First-principles data

formula	symmetry	method	Au 5d electron count per atom (filled states)	occupied Au 5d band center relative to the Fermi level [eV]	Zn 3d electron count per atom (filled states)	occupied Zn 3d band center relative to the Fermi level [eV]	Si 3p electron count per atom (filled states)	occupied Si 3p band center relative to the Fermi level [eV]
Au1 Si3 Sr2 Zn4	P-4m2, no. 115	r²SCAN	9.7	-4.85	10	-7.67	4.0	-2.79